Calculated properties

Task: estimate the r2SCAN result for AuRhO2 (R-3m) (remark: doubtful: two programs disagree under PBEsol).
Answer: computed minimum vertical band gap 1.458 eV

Q: What does HSE06 give for orthorhombic In4GaScAs6 (Pmm2, no. 25)?
A: The computed minimum vertical band gap is 1.042 eV.

Task: estimate the rev-vdW-DF2+SOC result for cubic MgZrCoIn (F-43m, no. 216) (same cell size and shape as MgZrIrIn) (remark: doubtful).
Answer: net magnetization 0.0 μB per atom

Task: estimate the r2SCAN result for trigonal Pb2BeCd3Se6 (P3m1, no. 156).
Answer: computed minimum vertical band gap 1.186 eV

Q: What does PBEsol give for orthorhombic Sr2PtO4 (Cmmm, no. 65)?
A: The formation enthalpy is -2.0 eV/atom.

Q: What does PBEsol give for tetragonal BaPd2AsSb (I4/mmm, no. 139)?
A: The mean density of states in a window of roughly ±0.2 eV centred on E_F is 0.462 states/eV per atom.

Q: What does r2SCAN give for orthorhombic Mn3Fe2Co2 (Fmmm, no. 69) (at 3 GPa)?
A: The mean density of states in a window of roughly ±0.2 eV centred on E_F is 0.636 states/eV per atom, the degree of spin polarisation around E_F is -52.58 % and the maximum atom-resolved spin moment is 3.626 μB.

Q: What does LDA give for cubic TiAl7 (Fm-3m, no. 225)?
A: The formation enthalpy is -0.2 eV/atom.

Task: estimate the r2SCAN result for orthorhombic CH4N2Se (Pmc21, no. 26).
Answer: reciprocal of the direction-averaged inverse hole effective mass 1.177 m_0

Q: What does OFR2 give for cubic BaCaSnBiO6 (F-43m, no. 216) (at 9 GPa)?
A: The V/N is 14 Å^3/atom.

Task: estimate the PET-MAD-S 1.6 (machine-learned potential) result for tetragonal Pb2HfSe4 (I4/mmm, no. 139) (remark: without LO-TO splitting).
Answer: highest-frequency Γ mode without LO–TO splitting 235 cm^-1

Task: estimate the HSE06 result for tetragonal Na2MgGeS4 (I-42m, no. 121).
Answer: computed minimum vertical band gap 3.789 eV and reciprocal of the direction-averaged inverse hole effective mass 1.012 m_0

Q: What does PBEsol give for tetragonal Nb2MoWS10 (P-4m2, no. 115)?
A: The formation enthalpy is -0.4 eV/atom.

Task: estimate the PBEsol result for tetragonal Lu4FeCd3 (P4/mmm, no. 123).
Answer: elastic constant C33 92.06 GPa, elastic constant C44 51.35 GPa, ν (Hill average) 0.303, longitudinal wave velocity of the polycrystalline aggregate 3.389 km s⁻¹, polycrystalline shear wave velocity 1.800 km s⁻¹ and Θ_D (elastic) 215.2 K

Task: estimate the PBEsol result for trigonal Mn5S6 (P-31c, no. 163) (remark: not the ground state).
Answer: formation enthalpy -0.6 eV/atom

Q: What does HSE06 give for SrN6 (P21/m) (on the lattice of BaN6)?
A: The computed minimum vertical band gap is 5.270 eV.

Q: What does vdW-DF3-opt1 give for tetragonal VZnHgGa (I4/mmm, no. 139) (remark: doubtful: it includes the strain energy of another functional's geometry)?
A: The configurational energy (Pmmm ordering taken as zero) is 1.943 meV per atom.

Q: What does HSE06 give for orthorhombic BeZnSnGeP4 (Aem2, no. 39)?
A: The ρ is 4.044 g/cm^3, the average nearest-neighbour interatomic distance is 2.296 Å, the length of lattice vector a is 7.657 Å, the lattice constant b is 7.656 Å and the c lattice constant is 10.92 Å.

Q: What does PET-OMat-S (machine-learned potential) give for orthorhombic Nb3SnC (Cmcm, no. 63)?
A: The Hill shear modulus is 58.96 GPa, the VRH-averaged elastic modulus E is 157.5 GPa, the ν (Hill average) is 0.335, the longitudinal wave velocity of the polycrystalline aggregate is 5.377 km s⁻¹, the polycrystalline shear wave velocity is 2.676 km s⁻¹ and the Θ_D (elastic) is 351.1 K.

Q: What does HSE06+D3 give for triclinic Au2N4TeSe (P-1, no. 2) (P-1-ordered, unlike-pair fraction 67%)?
A: The computed energy band gap is 1.6 eV.

Task: estimate the rSCAN result for tetragonal CdSc2O4 (P-42m, no. 111).
Answer: reciprocal of the direction-averaged inverse hole effective mass 1.929 m_0

Task: estimate the BEEF-vdW result for rhombohedral Co3Ni2AgIn2 (R3m, no. 160) (same cell size and shape as Pd3Ni2AgIn2).
Answer: computed energy band gap 0.0 eV

Q: What does PBEsol give for rhombohedral ordered CGe0.5Si0.5 (R3m, no. 160)?
A: The V/N is 12 Å^3/atom.

Task: estimate the PBEsol result for orthorhombic TiMo5NiPt (Pmm2, no. 25).
Answer: mean density of states in a window of roughly ±0.2 eV centred on E_F 1.144 states/eV per atom

Q: What does mBEEF give for trigonal WMo5N3 (P3m1, no. 156)?
A: The mean density of states in a window of roughly ±0.2 eV centred on E_F is 0.539 states/eV per atom.

Task: estimate the PBEsol result for ZrV2NiSi2 (R-3m).
Answer: mean density of states in a window of roughly ±0.2 eV centred on E_F 1.075 states/eV per atom

Task: estimate the rVV10 result for triclinic C4H8N2O2S (P-1, no. 2) (remark: doubtful).
Answer: reciprocal of the direction-averaged inverse hole effective mass 3.529 m_0

Task: estimate the WC result for CaPt2Al (P4/mmm) (remark: doubtful: it includes the strain energy of another functional's geometry).
Answer: formation enthalpy -0.9 eV/atom

Q: What does RPA@r2SCAN give for PtTe (P63/mmc)?
A: The formation enthalpy is -0.1 eV/atom.

Task: estimate the PBEsol result for orthorhombic PdAgCuS4 (Imma, no. 74) (at 3 GPa).
Answer: computed energy band gap 0.0 eV

Q: What does HSE12s give for tetragonal Sc4ZrTaCo6 (I4/mmm, no. 139)?
A: The mean density of states in a window of roughly ±0.4 eV centred on E_F is 0.422 states/eV per atom, the degree of spin polarisation around E_F is 17.42 % and the maximum atom-resolved spin moment is 1.812 μB.

Q: What does r2SCAN give for orthorhombic In2SnS (Pmm2, no. 25)?
A: The V/N is 31 Å^3/atom.